Calculated properties

| formula | symmetry | theory | volume per atom [Å^3/atom] |
|---|---|---|---|
| tetragonal Mn4RhCo3 | I4/mmm | PET-OMat-S (machine-learned potential) | 12 |